First-principles data

| crystal | space group | system | functional | remark | electron effective mass [electron masses] | lab value |
|---|---|---|---|---|---|---|
| zinc monoselenide | R3m | +1% biaxial strain in the (0001) plane | r2SCAN meta-GGA | - | 0.12 | unstrained ZnSe (zincblende): electron mass 0.17 m_e (density-of-states) |
| CdTlN3O6 | R3 | - | mTASK | - | 2.99 | - |
| KVCl6 | F-43m | +2% uniaxial strain along [111], other dimensions held | r2SCAN meta-GGA | doubtful | 2.01 | - |
| C20H18 | C2 | +2.4% biaxial strain in the (001) plane | r²SCAN+rVV10 | - | 3.55 | - |
| C22H14N2O2S | C2/c | +1.6% biaxial strain in the (100) plane, other dimensions held | r²SCAN+D4 | doubtful | 4.12 | - |
| half-Heusler TiPtGe | F-43m | +0.75% uniaxial strain along [110] | TASK | doubtful | 0.56 | - |
| LuBiC3N6 | R3 | -1% biaxial strain in the (0001) plane | r2SCAN meta-GGA | - | 1.11 | - |
| Li3UO4 | I4/mmm | - | TM | doubtful | 1.65 | - |
| BaCa3Se4 | Cmmm | - | GGA-PBEsol | doubtful | 0.39 | - |
| carbon dioxide phase I | - | at 1 GPa | v2-sregTM | - | 0.71 | - |
| Pb2Lu2O5 | P4/mmm | on the lattice of Ba2Lu2O5 | r2SCAN meta-GGA | - | 0.30 | - |
| C16H22Se8 | P-1 | - | DFT-LDA | doubtful: the gap is so narrow that the bands may be inverted | 0.84 | - |
| C14H8S2 | P21/c | at 8 GPa | r²SCAN+D4 | - | 1.15 | - |
| barium hexafluorostannate | Fm-3m | +1.6% biaxial strain in the (111) plane | r2SCAN meta-GGA | - | 0.73 | - |
| K2Al3 | I4/mmm | - | HLE16 | - | 0.31 | - |
| NaCaAs | F-43m | on the lattice of NaCaP | DFT-LDA | - | 0.62 | - |
| C12H4F4Cl2O2 | P-1 | - | HSE06+D3 | - | 2.87 | - |
| hexagonal WO3 | P6/mmm | +1.12% shear strain between [1-100] and [0001] | SOGGA | - | 0.24 | unstrained WO3 (P21/c): electron mass 0.9 m_e (298 K, approximate value) |
| Ba2Mg3Sb2O2 | I4/mmm | - | GGA-PBEsol | - | 0.26 | - |
| ullmannite-type IrBiS | - | -2.4% uniaxial strain along [001] | r2SCAN meta-GGA | - | 0.41 | - |
| Mg2HgZnS4 | I-42m | +0.75% shear strain between [100] and [001] | vdW-DF-cx | - | 0.19 | - |
| C4H10F4GeS2 | P21/c | at 6 GPa | MS0 | - | 1.84 | - |
| C15H7Cl2N4O2 | P21/c | at 2 GPa | DFT-LDA | - | 0.76 | - |
| fcc argon | Fm-3m | - | rMGGAC | - | 0.62 | electron mass 0.45 m_e (solid, from Wannier series of CH3I impurity, impurity exciton spectra) |
| orthorhombic caesium lead bromide | Pnma | -1.5% biaxial strain in the (010) plane | r²SCAN+rVV10 | - | 0.70 | - |
| brookite titanium(IV) oxide | Pbca | - | r2SCAN meta-GGA | - | 1.35 | TiO2 (anatase, I41/amd): electron mass 1 m_e (single crystal) |
| C20H8O2 | P21/c | - | AK13 | doubtful | 6.72 | - |
| sulfur(VI) oxide | P21/c | +4.5% shear strain between [001] and [010] | rev-vdW-DF2 | - | 0.82 | - |
| Ag2InF5 | Cmcm | +0.5% biaxial strain in the (010) plane | r2SCAN meta-GGA | - | 0.51 | - |
| YbBiO4 | I41/amd | on the lattice of YbVO4 | mBJ | - | 0.35 | - |
| ScTaO4 | Cmmm | - | rSCAN | doubtful | 0.86 | - |
| MgHfPb2O6 | F-43m | - | GGA-PBEsol | - | 0.38 | - |